With r²SCAN, we obtain for GdCu3Al2 (Cmmm) an rms group velocity of electrons at the Fermi energy of 6.18 10⁵ m/s, a Drude plasma frequency for E ∥ a of 5.02 eV, an intraband plasma frequency for b-axis polarisation of 4.77 eV and a ħω_p,c of 5.15 eV.
Calculations on Heusler Co2TiGa with r²SCAN yield an rms group velocity of electrons at the Fermi energy of 5.18 10⁵ m/s, a Drude plasma frequency for E ∥ a of 3.79 eV, an intraband plasma frequency for b-axis polarisation of 3.79 eV and a ħω_p,c of 3.79 eV.
With r²SCAN, we obtain for TiFe2Al5 (I4/mmm) an rms group velocity of electrons at the Fermi energy of 3.46 10⁵ m/s, a Drude plasma frequency for E ∥ a of 3.64 eV, an intraband plasma frequency for b-axis polarisation of 3.64 eV and a ħω_p,c of 2.28 eV.
With r²SCAN, we obtain for LaIrCu (Pnma) an rms group velocity of electrons at the Fermi energy of 3.90 10⁵ m/s, a Drude plasma frequency for E ∥ a of 2.28 eV, an intraband plasma frequency for b-axis polarisation of 2.77 eV and a ħω_p,c of 2.74 eV.
Calculations on CaNi2Ge2 (I4/mmm) with r²SCAN yield an rms group velocity of electrons at the Fermi energy of 5.42 10⁵ m/s, a Drude plasma frequency for E ∥ a of 5.27 eV, an intraband plasma frequency for b-axis polarisation of 5.27 eV and a ħω_p,c of 5.27 eV.
Calculations on HfCu5Al7 (Imm2) with r²SCAN yield an rms group velocity of electrons at the Fermi energy of 6.41 10⁵ m/s, a Drude plasma frequency for E ∥ a of 5.03 eV, an intraband plasma frequency for b-axis polarisation of 3.90 eV and a ħω_p,c of 3.42 eV.
Calculations on Sc2W3Si4 (Pnma) with r²SCAN yield an rms group velocity of electrons at the Fermi energy of 1.71 10⁵ m/s, a Drude plasma frequency for E ∥ a of 1.15 eV, an intraband plasma frequency for b-axis polarisation of 1.43 eV and a ħω_p,c of 1.03 eV.
Calculations on NdNiAl2 (Cmcm) with r²SCAN yield an rms group velocity of electrons at the Fermi energy of 4.63 10⁵ m/s, a Drude plasma frequency for E ∥ a of 4.37 eV, an intraband plasma frequency for b-axis polarisation of 3.69 eV and a ħω_p,c of 3.02 eV.
With r²SCAN, we obtain for Fe3Co3Si2 (R3m) an rms group velocity of electrons at the Fermi energy of 7.76 10⁵ m/s, a Drude plasma frequency for E ∥ a of 5.34 eV, an intraband plasma frequency for b-axis polarisation of 5.34 eV and a ħω_p,c of 4.64 eV.
With r²SCAN, we obtain for Mn5Co6Ga (Cmmm) an rms group velocity of electrons at the Fermi energy of 2.47 10⁵ m/s.
With r²SCAN, we obtain for MnCo4Ge6 (I-42m) an rms group velocity of electrons at the Fermi energy of 3.92 10⁵ m/s.
Calculations on TmAl2 (Fd-3m) with r²SCAN yield an rms group velocity of electrons at the Fermi energy of 4.42 10⁵ m/s, a Drude plasma frequency for E ∥ a of 4.00 eV, an intraband plasma frequency for b-axis polarisation of 4.00 eV and a ħω_p,c of 4.00 eV.
With r²SCAN, we obtain for BaFe2Al9 (P6/mmm) an rms group velocity of electrons at the Fermi energy of 2.90 10⁵ m/s, a Drude plasma frequency for E ∥ a of 2.46 eV, an intraband plasma frequency for b-axis polarisation of 2.46 eV and a ħω_p,c of 2.44 eV.
Calculations on Sc3Rh4Cu (R-3m) with r²SCAN yield an rms group velocity of electrons at the Fermi energy of 4.80 10⁵ m/s, a Drude plasma frequency for E ∥ a of 4.14 eV, an intraband plasma frequency for b-axis polarisation of 4.14 eV and a ħω_p,c of 3.88 eV.
Calculations on LiIr3 (Imm2) with r²SCAN yield an rms group velocity of electrons at the Fermi energy of 5.61 10⁵ m/s, a Drude plasma frequency for E ∥ a of 7.77 eV, an intraband plasma frequency for b-axis polarisation of 4.78 eV and a ħω_p,c of 5.69 eV.
With r²SCAN, we obtain for Ir2MnSi (I4/mmm) an rms group velocity of electrons at the Fermi energy of 4.65 10⁵ m/s, a Drude plasma frequency for E ∥ a of 2.98 eV, an intraband plasma frequency for b-axis polarisation of 2.98 eV and a ħω_p,c of 4.20 eV.
Calculations on NiAl3 (Pnma) with r²SCAN yield an rms group velocity of electrons at the Fermi energy of 6.90 10⁵ m/s, a Drude plasma frequency for E ∥ a of 4.62 eV, an intraband plasma frequency for b-axis polarisation of 5.20 eV and a ħω_p,c of 4.71 eV.
Calculations on CaCu4Al6 (P-6m2) with r²SCAN yield an rms group velocity of electrons at the Fermi energy of 7.07 10⁵ m/s, a Drude plasma frequency for E ∥ a of 4.06 eV, an intraband plasma frequency for b-axis polarisation of 4.06 eV and a ħω_p,c of 5.81 eV.
With r²SCAN, we obtain for LaIr2Ge2 (P4/nmm) an rms group velocity of electrons at the Fermi energy of 4.54 10⁵ m/s, a Drude plasma frequency for E ∥ a of 4.48 eV, an intraband plasma frequency for b-axis polarisation of 4.48 eV and a ħω_p,c of 2.04 eV.
With r²SCAN, we obtain for Np2NiIr3 (R-3m) an rms group velocity of electrons at the Fermi energy of 2.87 10⁵ m/s, a Drude plasma frequency for E ∥ a of 3.60 eV, an intraband plasma frequency for b-axis polarisation of 3.60 eV and a ħω_p,c of 3.66 eV.
Calculations on CrAl3 (I4/mmm) with r²SCAN yield an rms group velocity of electrons at the Fermi energy of 6.46 10⁵ m/s, a Drude plasma frequency for E ∥ a of 4.85 eV, an intraband plasma frequency for b-axis polarisation of 4.85 eV and a ħω_p,c of 3.18 eV.
With r²SCAN, we obtain for Co2Ni6Cu3 (R-3m) an rms group velocity of electrons at the Fermi energy of 4.72 10⁵ m/s, a Drude plasma frequency for E ∥ a of 7.01 eV, an intraband plasma frequency for b-axis polarisation of 7.01 eV and a ħω_p,c of 5.05 eV.
With r²SCAN, we obtain for dysprosium dialuminide (DyAl2) (Fd-3m) an rms group velocity of electrons at the Fermi energy of 3.76 10⁵ m/s, a Drude plasma frequency for E ∥ a of 3.64 eV, an intraband plasma frequency for b-axis polarisation of 3.64 eV and a ħω_p,c of 3.64 eV.
With r²SCAN, we obtain for YNiAl3 (Pnma) an rms group velocity of electrons at the Fermi energy of 4.90 10⁵ m/s, a Drude plasma frequency for E ∥ a of 2.89 eV, an intraband plasma frequency for b-axis polarisation of 5.09 eV and a ħω_p,c of 2.28 eV.
With r²SCAN, we obtain for YCo9Si4 (I4/mcm) an rms group velocity of electrons at the Fermi energy of 3.05 10⁵ m/s, a Drude plasma frequency for E ∥ a of 2.28 eV, an intraband plasma frequency for b-axis polarisation of 2.28 eV and a ħω_p,c of 2.71 eV.
With r²SCAN, we obtain for Co4Ga3Ge (R3) an rms group velocity of electrons at the Fermi energy of 1.73 10⁵ m/s, a Drude plasma frequency for E ∥ a of 2.31 eV, an intraband plasma frequency for b-axis polarisation of 2.31 eV and a ħω_p,c of 2.33 eV.
Calculations on Heusler ScCo2Ga with r²SCAN yield an rms group velocity of electrons at the Fermi energy of 3.91 10⁵ m/s, a Drude plasma frequency for E ∥ a of 3.51 eV, an intraband plasma frequency for b-axis polarisation of 3.51 eV and a ħω_p,c of 3.51 eV.
With r²SCAN, we obtain for Heusler Co2NbAl (Fm-3m) an rms group velocity of electrons at the Fermi energy of 4.75 10⁵ m/s, a Drude plasma frequency for E ∥ a of 3.03 eV, an intraband plasma frequency for b-axis polarisation of 3.03 eV and a ħω_p,c of 3.03 eV.
With r²SCAN, we obtain for SrCo2Al9 (P6/mmm) an rms group velocity of electrons at the Fermi energy of 7.74 10⁵ m/s, a Drude plasma frequency for E ∥ a of 2.95 eV, an intraband plasma frequency for b-axis polarisation of 2.95 eV and a ħω_p,c of 4.07 eV.
Calculations on Ni5Al6 (Immm) with r²SCAN yield an rms group velocity of electrons at the Fermi energy of 5.42 10⁵ m/s, a Drude plasma frequency for E ∥ a of 5.06 eV, an intraband plasma frequency for b-axis polarisation of 5.55 eV and a ħω_p,c of 4.36 eV.
With r²SCAN, we obtain for TiRh4CdIn2 (I4/mmm) an rms group velocity of electrons at the Fermi energy of 3.67 10⁵ m/s, a Drude plasma frequency for E ∥ a of 3.54 eV, an intraband plasma frequency for b-axis polarisation of 3.54 eV and a ħω_p,c of 2.88 eV.
With r²SCAN, we obtain for MnP-type RhSb an rms group velocity of electrons at the Fermi energy of 4.91 10⁵ m/s, a Drude plasma frequency for E ∥ a of 3.35 eV, an intraband plasma frequency for b-axis polarisation of 3.84 eV and a ħω_p,c of 3.42 eV.